* MeCHO adsorbed on bare W(110), adsorbed as the whole molecule, 0.88 per square nanometre: r2SCAN+rVV10 (remark: this method missed its lab check) ΔE_ads (negative means binding) -2.57 eV
* a-SiO₂ slab with 4.1 surface OH per nm², reaction MeSH → SMe* + H* (by S-H scission, opening one of the surface's Si-O bonds; MeSH = methanethiol), 1.45 nm² supercell, gas pressure 10 Pa: transition-state theory on ωB97M-V//r2SCAN+rVV10 (remark: r2SCAN+rVV10 missed its lab check on sticking probabilities; a lower path may exist; one patch of a glass that a learned potential made; the product can fall back, so it assumes a further step that takes 1 s; the slab has a lower form; with estimated vibrations) log10(net TOF / s⁻¹) at 150 °C, without competing reactions -15.2, log10(net TOF / s⁻¹) at 250 °C, without competing reactions -14.6, log10(net TOF / s⁻¹) at 350 °C, without competing reactions -14.4, log10(net TOF / s⁻¹) at 450 °C, without competing reactions -14.1